With r2SCAN molecular dynamics, we obtain for one impact of a neutral 25 eV F atom on Ru(0001) without adsorbates (normal incidence, impact parameters 0.77 Å to top-layer Ru and 1.30 Å to Ru at depth 2.0 Å, slab at 0 K, depth measured from the topmost host atom, positive inward) (remark: one trajectory, not a mean) a nearest-neighbor distance of the projectile at t = 0.5 fs of 2.96 Å, a nearest-neighbor distance of the projectile at t = 4.3 fs of 2.36 Å, a nearest-neighbor distance of the projectile at t = 8 fs of 1.77 Å, a nearest-neighbor distance of the projectile at t = 12.9 fs of 1.27 Å, a nearest-neighbor distance of the projectile at t = 18.4 fs of 1.75 Å and a nearest-neighbor distance of the projectile at t = 23.4 fs of 1.61 Å.
Calculations on one impact of a neutral 35 eV Ar atom on pristine TiN(100) (perpendicular incidence, aimed at a spot 0.1 Å from the uppermost Ti, trajectory missing an Ti at 0.2 Å depth by 0.10 Å and an N at 2.2 Å depth by 0.10 Å, substrate temperature 0 K, depths below the highest host atom, negative above it) with r2SCAN molecular dynamics (remark: one trajectory, not a mean) yield a nearest-neighbor distance of the projectile at t = 1 fs of 4.25 Å, a nearest-neighbor distance of the projectile at t = 6 fs of 3.60 Å, a nearest-neighbor distance of the projectile at t = 11 fs of 2.95 Å, a nearest-neighbor distance of the projectile at t = 16 fs of 2.30 Å, a nearest-neighbor distance of the projectile at t = 21.2 fs of 1.67 Å and a nearest-neighbor distance of the projectile at t = 25.1 fs of 1.43 Å.
Calculations on one impact of a neutral 50 eV Ar atom on fluorinated monoclinic HfO2(-111), with 18.3 F per nm², after adding 6.1 HF per nm² (incident along the normal, on a line that passes 1.12 Å from H 2.2 Å below the top and 0.58 Å from O 2.9 Å below the top, slab at 0 K, depths below the host's highest atom, negative above it) with r2SCAN molecular dynamics (remark: one trajectory, not a mean) yield a nearest-neighbor distance of the projectile at t = 26 fs of 2.08 Å, a nearest-neighbor distance of the projectile at t = 30.2 fs of 1.61 Å, a nearest-neighbor distance of the projectile at t = 44.6 fs of 1.75 Å, a nearest-neighbor distance of the projectile at t = 51.6 fs of 2.01 Å, a nearest-neighbor distance of the projectile at t = 109.9 fs of 2.34 Å and a nearest-neighbor distance of the projectile at t = 220.5 fs of 2.46 Å.
With r2SCAN molecular dynamics, we obtain for one impact of a neutral 50 eV Ar atom on non-crystalline Al2O3 with F, in reconstructed form (normal-incidence trajectory aimed 0.1 Å off the highest atom (F), 0.07 Å from F at height 1.3 Å above the top and 0.98 Å from top-level Al, slab at 0 K, depths from the highest host atom, positive downward) (remark: one trajectory, not a mean; a learned potential made the glass) a nearest-neighbor distance of the projectile at t = 0.8 fs of 3.22 Å, a nearest-neighbor distance of the projectile at t = 5 fs of 2.57 Å, a nearest-neighbor distance of the projectile at t = 9.2 fs of 1.94 Å, a nearest-neighbor distance of the projectile at t = 14.3 fs of 1.36 Å, a nearest-neighbor distance of the projectile at t = 16.2 fs of 1.30 Å and a nearest-neighbor distance of the projectile at t = 22.5 fs of 1.77 Å.
Calculations on one impact of a neutral 35 eV Ar atom on GaN(0001) carrying 3 Cl per 4 outermost Ga (normally incident, aimed 1.42 Å from Cl at height 1.8 Å and 0.16 Å from Ga at depth 0.1 Å, substrate temperature 0 K, depths relative to the highest substrate atom, negative above it) with r2SCAN molecular dynamics (remark: one trajectory, not a mean) yield a nearest-neighbor distance of the projectile at t = 1 fs of 3.67 Å, a nearest-neighbor distance of the projectile at t = 6 fs of 3.08 Å, a nearest-neighbor distance of the projectile at t = 11 fs of 2.53 Å, a nearest-neighbor distance of the projectile at t = 16.2 fs of 2.06 Å, a nearest-neighbor distance of the projectile at t = 21.7 fs of 1.83 Å and a nearest-neighbor distance of the projectile at t = 28 fs of 2.07 Å.
With r2SCAN molecular dynamics, we obtain for one impact of a neutral 25 eV Ne atom on restructured model of amorphous Si3N4 containing NH2 and NH (incidence along the surface normal, impact parameter 1.12 Å with respect to N at 4.2 Å depth and 0.41 Å with respect to Si at 5.2 Å depth, surface temperature 0 K, depth counted downward from the top host atom) (remark: one trajectory, not a mean; a learned potential made the glass) a nearest-neighbor distance of the projectile at t = 26.4 fs of 1.66 Å, a nearest-neighbor distance of the projectile at t = 31.5 fs of 1.62 Å, a nearest-neighbor distance of the projectile at t = 36.5 fs of 1.37 Å, a nearest-neighbor distance of the projectile at t = 46.9 fs of 1.79 Å, a nearest-neighbor distance of the projectile at t = 73.9 fs of 2.01 Å and a nearest-neighbor distance of the projectile at t = 115.9 fs of 1.73 Å.
With r2SCAN molecular dynamics, we obtain for one impact of a neutral 50 eV Ar atom on bare Si(100)-p(2×2) surface with asymmetric dimers (off-normal angle 30°, line of incidence missing the top Si by 0.69 Å and Si at 1.4 Å below the top by 1.27 Å, substrate at 0 K, z measured downward from the highest host atom, z < 0 above) (remark: one trajectory, not a mean) a nearest-neighbor distance of the projectile at t = 0.8 fs of 3.75 Å, a nearest-neighbor distance of the projectile at t = 5 fs of 3.11 Å, a nearest-neighbor distance of the projectile at t = 9.2 fs of 2.49 Å, a nearest-neighbor distance of the projectile at t = 13.5 fs of 1.90 Å, a nearest-neighbor distance of the projectile at t = 18.1 fs of 1.44 Å and a nearest-neighbor distance of the projectile at t = 19.1 fs of 1.41 Å.